- the Si vacancy on Pd-terminated Fe2P-type Pd2Si(11-20), ideal cut, lowest-energy termination: RPBE + transition-state theory with r2SCAN vibrations (remark: the same calculation in r2SCAN missed its lab check on pure metals' adatoms; its lowest form is Pd vacancy plus Pd on Si's site; the vibrations may not be converged with the k-points; a lower path may exist; this ideal face wouldn't be stable in equilibrium; the crystal distorts easily, so it may depend on the cell; may be far off, as the crystal is nearly unstable) log10 D_defect (cm²/s) at 300 °C, ∥ [001] -5.4, base-10 logarithm of the surface mass-transport coefficient δD in cm³ s⁻¹ in the [001] direction at 100 °C, stoichiometric material -29.8, base-10 logarithm of the surface mass-transport coefficient δD in cm³ s⁻¹ in the [001] direction at 300 °C, stoichiometric material -23.9, base-10 logarithm of the surface mass-transport coefficient δD in cm³ s⁻¹ in the [001] direction at 400 °C, stoichiometric material -22.2
- amorphous In-Ga-Zn oxide (In:Ga:Zn = 4:1:1), O atom (bonded to 3 In and 1 Zn at 1.99 to 2.17 Å), defect-free, quenched sample 5: HSE06 on r2SCAN geometries (remark: such values missed their lab check; a learned potential made the glass) C_Q (e²qQ/h) of ¹⁷O -1.44 MHz
- amorphous InGaZnO_x (In/Ga/Zn molar ratio 10/1/1), 13 O atoms (those within 4 Å of the defect) at an O vacancy (charge +2; the missing O was bonded to 2 In and 1 Zn; nearest metals Zn at 2.2 Å, In at 2.3 Å, In at 2.9 Å, Ga at 3.0 Å and In at 3.6 Å): r2SCAN (remark: not checked against measurements; a learned potential made the glass; without the cell's charged background, about 0.2 eV higher per unit of positive charge) mean initial-state chemical shift in O 1s binding energy with respect to the same sites in the defect-free host 0.13 eV
- single F atom inserted into amorphous Ta4N, in one cell, at the most stable site, with nearby atoms Ta 2.04, Ta 2.35, Ta 2.40 Å away: r2SCAN (remark: a learned potential made the glass) fluorine vibrational wavenumber in the fixed host (lowest of three modes) 226 1/cm, rigid-host ν_vib(F) for the middle of the three modes 315 1/cm, frequency of the highest of three localized F vibrations with the host held fixed 394 1/cm
- Ta diffusion along the Si-terminated 3C-SiC(111)/Cu(111) coincidence interface, matched at 13:9 surface cells, rotated by 13.9°, SiC strained by -1.4% and -1.4%: r2SCAN (remark: this method missed its lab check; an idealized interface) excess energy of Ta on a substitutional site over the most favorable Ta configuration there 0.00 eV, relative energy of the substitutional Ta–vacancy pair on Cu sites, referenced to the most stable Ta state there 0.89 eV
- Mo2N (space group I41/amd), free-standing 0.48 nm diameter [110] nanowire, 9 atoms per repeat, as Mo6N3: r2SCAN (remark: partly reconstructed from the ideal cut; magnetic here, unlike the bulk, perhaps spuriously; functionals differ widely on its moments; another spin state competes) max. site magnetic moment 0.55 μB, minimum local magnetic moment (negative if antiparallel to the largest) -0.39 μB, summed site magnetic moments Σm_i per 9-atom cell 0.48 μB
- amorphous phase of Si2N2O, reaction Si-N + CH3OH → Si-OCH3 + H-N of one molecule with one Si-N bond, at one 1.74 Å bond picked for a low product, with the attacked Si bonded to 1 O and 3 N, and the leaving N to 3 Si at angles of 115° and 121° to the bond: r2SCAN on r2SCAN+rVV10 geometries (remark: the same calculation in r2SCAN+rVV10 missed its lab check on reaction energies; a learned potential made the glass; the attacked bond doesn't fully break) ΔE_r with respect to the isolated gas molecule and the empty glass host (exothermic if < 0) -0.36 eV
- Si–C bond scission by water in the low-k SiOCH cluster model Si(OH)3–CH3 under aqueous conditions, 4 further explicit waters, in pure water, direct path with no adduct: r2SCAN-D4/SMD//B3LYP-D4 (remark: this method missed its lab check) G_rel of the reactant complex (RC) at 25 °C, with the infinitely separated reactants set to zero 7.2 kJ mol⁻¹, G_TS − G_reactants (separated reactants) for Si-O formation with Si-C scission and 2 H transfers at 25 °C 183.6 kJ mol⁻¹, ΔG_PC relative to isolated reactants (T = 25 °C) -79.2 kJ mol⁻¹
- amorphous In-Ga oxide (In:Ga = 1:2), defect-free: r2SCAN ΔSCF (remark: such values missed their lab check; a learned potential made the glass) mean over 8 quenched samples of the change in the mean E_B(O 1s) − E_B(Ga 2p) relative to crystalline β-Ga2O3 -0.24 eV, change in the mean binding-energy difference O 1s minus Ga 2p relative to crystalline β-Ga2O3, lowest of 8 quenched samples -0.31 eV, change in the mean O 1s − Ga 2p binding-energy difference relative to crystalline β-Ga2O3, highest of 8 quenched samples -0.13 eV, between-sample variability (1 s.d.) of the shift in the mean O 1s binding energy referenced to Ga 2p, for 8 quenched samples 0.08 eV, sample-minus-crystalline In2O3 shift in the mean O 1s − In 3d binding-energy difference, averaged over 8 quenched samples 0.20 eV, change in the mean O 1s − In 3d binding-energy difference relative to crystalline In2O3, lowest of 8 quenched samples 0.08 eV
- amorphous InGaZnO_x (In/Ga/Zn molar ratio 3/2/1), O atom (bonded to 1 In and 2 Ga at 1.86 to 2.15 Å), defect-free, quenched sample 8: r2SCAN (remark: such values missed their lab check; a learned potential made the glass) C_Q (e²qQ/h) of ¹⁷O 6.00 MHz, quadrupolar asymmetry 0.72
- an extra Zr atom in hydrogenated amorphous silicon carbonitride (SiCN:H) with 39% H, charge +2, Fermi level at mid-gap, mean over cells' lowest sites: r2SCAN+rVV10 on r2SCAN geometries (remark: not checked against measurements; the glass is a bond-switching model) solution energy relative to bulk Zr 1.90 eV, E_sol vs. isolated Zr atom -4.05 eV
- single Ir atom adsorbed on Mo(100): transition-state theory on PBEsol (remark: the same calculation in r2SCAN+rVV10 missed its lab check on barriers) rate constant k_hop(25 °C) per path, easiest direction 1.8e-12 s⁻¹, rate constant k_hop(100 °C) per path, easiest direction 1.2e-07 s⁻¹, rate constant k_hop(250 °C) per path, easiest direction 0.039 s⁻¹, rate constant k_hop(400 °C) per path, easiest direction 44 s⁻¹
- a single In adatom on Zn(0001): r2SCAN+rVV10 nearest-neighbor Zn distance at the lowest-energy site 2.88 Å, adsorption height at the most stable site, measured from the clean surface's topmost atom 2.34 Å, Bader charge at the most stable site 0.29 e, absolute Hirshfeld spin moment of the adatom at its most stable site 0.00 μB
- clean, distorted cubic TaN(100) surface, surface Ta atom (bonded to 5 N, and to Cl and Mo of the adsorbate; 0.4 Å below the adsorbate-free surface's top heavy atom; one of 2 alike) beside intact adsorbed MoCl5, coverage 0.65 per nm²: RPBE ΔSCF on r2SCAN+rVV10 geometries (remark: its lab check passed, but had no case like this; the thin slab distorts; the surface is metastable, as it has a lower form; may be in another magnetic state; the slab is probably too thin, so it may be 0.4 eV off) Ta 4f7/2 relative binding energy (substrate line set to zero) 0.04 eV
- N/CoSi2(111) (Si-Co-Si trilayer termination) at 16.4 N nm⁻², from the clean surface, 1.10 nm² cell: r2SCAN+rVV10 (remark: a rebuilt layer, which a real surface needn't reach; from a provisional projection; r2SCAN+rVV10's magnetism here may be an artefact) initial mean ICOHP of the Si–Co back bonds that survive modification, for surface Si that ends up lifted and bonded to 3 added N -1.74 eV, mean ICOHP per surviving Si–Co back bond on the modified surface (lifted surface Si bonded to 3 of the added N atoms) -2.57 eV
- N_2O≡Si• dangling bond with added S, near the Si4O5N2/Si(001) interface, 1.9 Å into the amorphous Si4O5N2 from interface 1: HSE06 (remark: one site in one model) total spin magnetisation in charge state -1 0.00 μB, S–Si bond length, the shortest bond of the S atom, in charge state -1 1.985 Å, q_IAO(S), charge state -1 -0.71 e
- reaction of the F⁻ anion with SiH2(GeH3)–GeH3 (model compound for SiGe) that cleaves the Si–Ge linkage in water, no further explicit waters, etchant at 1 mol/L, associative path: LC-ωPBE-D3(BJ)/SMD//B3LYP-D4 (remark: this method missed its lab check; rough, as its top isn't a saddle; with so few waters the barrier may be far off; ωB97M-V's barriers for Ge and SiGe are far above those from measured etch rates) Gibbs energy of activation at 25 °C taken as the largest increase from the reactants or any preceding minimum 38.3 kJ mol⁻¹, common logarithm of the transition-state theory (TST) rate per bond per second in 1 molar etchant at 25 °C 6.1
- a layer of atomic F on the Si-terminated NiSi2(111) surface, 9.8 F atoms/nm²: r2SCAN+rVV10 on rescaled rev-vdW-DF2 geometries (remark: the same calculation in rev-vdW-DF2 missed its lab check on pure metals; metastable, as a structure with another adatom moved lies lower) E_ads per F atom vs. gas-phase HF − ½ H2, negative when exothermic -1.34 eV
- Si(100)-(2×1) with one Si–NH2 and one Si–H on every dimer (same-side NH2 ordering along the row), reaction N-H* + ZrCp(NMe2)3 → N-Zr(C5H5)(NMe2)2* + HNMe2 (first ligand exchange), 1.18 nm² cell: HSE06-D3(BJ)//r2SCAN+rVV10 with a ωB97M-V cluster correction (remark: not checked against measurements) pre-reaction adsorption energy (negative = energetically favorable) -0.80 eV, E_rxn (non-interacting reactants to non-interacting products) -0.78 eV, reaction energy ΔE_r before product desorption, referenced to the separated reactants -1.04 eV, ΔE for desorption of the volatile product 0.27 eV
- amorphous InGaZnO_x (In/Ga/Zn molar ratio 4/2/3), O atom (neighbours Ga at 1.86 Å (which has 4 O), Zn at 1.99 Å (4 O), In at 2.12 Å (6 O), Zn at 2.13 Å (4 O)), defect-free, quenched sample 6, 1 eV broadening, energy scale calibrated to ZnO's measured peak: r2SCAN with half a core hole (remark: not checked against measurements; a learned potential made the glass) cross section at the 1st of 2 maxima in the O K-edge NEXAFS spectrum 1.49 Mb, O K-edge absorption cross section at the 2nd of 2 peaks 0.52 Mb
- Ta2Si (space group I4/mcm, no. 140), freestanding 1.16-nm-thick (110)-oriented thin film, 11 atomic layers, both faces Ta-terminated and cut 0.75 Å above the next Si layer: r2SCAN N(E_F) 0.701 states/(eV atom)
- C (space group Fd-3m), Al on C's site next to Sn on C's site, charge 0, spin 1/2, about Cs symmetry, nucleus: C with 4 C at 1.50 to 1.55 Å, 4.33 Å from the atom with the most spin, mean of 2 alike: HSE06 smallest-magnitude principal value of the ¹³C hyperfine tensor 15.5 MHz, intermediate-magnitude principal value of the ¹³C hyperfine tensor 15.7 MHz, largest-magnitude principal value of the ¹³C hyperfine tensor 20.7 MHz, core spin-polarisation contribution to the ¹³C Fermi contact term -1.04 MHz
- wurtzite AlN, Zn substitutional on Al, charge 0, spin 1/2, about C3v symmetry, nucleus: Al with 4 N at 1.85 to 1.91 Å, 3.76 Å from the atom with the most spin, mean of 6 alike: DD-PBE0 on HSE06 geometries (remark: the isotropic part lacks core polarization) ²⁷Al isotropic hyperfine coupling constant -2.13 MHz, axial part b of the aluminum-27 hyperfine interaction (A∥ = A_iso + 2b) 0.28 MHz
- gaseous InBr3(NHMe2), name: tribromo(dimethylamine)indium: CCSD(T)//ωB97X-D3(BJ) (remark: not checked against measurements) vertical ionization energy 10.15 eV, adiabatic ionisation energy (cation relaxes to weakly associated fragments) 9.24 eV, vertical electron affinity EA_v 0.25 eV, adiabatic EA 1.47 eV, vertical detachment energy of the anion 2.56 eV